First-principles data

Calculations on neutral antisite In on the Sc sublattice (In_Sc) (site 4 of 4) in YSc₄InN₆ (P3m1) (vs. pure elements, 36 atoms/cell) with r2SCAN yield a ΔE_f of 4.63 eV.
Calculations on a neutral Pt monovacancy (V_Pt) in PtCuAl₂ (Fm3̄m) (vs. pure elements, 32 atoms/cell) with HSE06 (remark: doubtful: it includes the strain energy of another functional's geometry) yield a ΔE_f of 3.40 eV.
Calculations on a neutral Sn monovacancy (V_Sn) in Mg₇InSn₂ (I4/mmm) (vs. pure elements, 30 atoms/cell) with MS0 (remark: doubtful: it includes the strain energy of another functional's geometry) yield a ΔE_f of 1.80 eV.
Calculations on a neutral Ga monovacancy (V_Ga) (site 6 of 7) in Ga₇P₆Sb (R3m) (vs. pure elements, 42 atoms/cell) with PET-OMat-S (machine-learned potential) yield a ΔE_f of 3.65 eV.
Calculations on a neutral interstitial N atom (Nᵢ) in Sc₃Ni₇B₂ (C2/m) (vs. pure elements, 36 atoms/cell) with OFR2 (remark: doubtful: it includes the strain energy of another functional's geometry) yield a ΔE_f of -0.44 eV.
With r2SCAN, we obtain for a neutral Mo monovacancy (V_Mo) in TiTaWMo (F4̄3m) (vs. pure elements, 32 atoms/cell) a ΔE_f of 2.86 eV.
With PET-OMAD-S (machine-learned potential), we obtain for a neutral interstitial H atom (Hᵢ) in AgSnSb (F4̄3m) (vs. pure elements, 24 atoms/cell) a ΔE_f of 0.74 eV.
With PBEsol, we obtain for a neutral Ru monovacancy (V_Ru) in ZrRu₂Sn (P4/mmm) (vs. pure elements, 32 atoms/cell) a ΔE_f of 1.39 eV.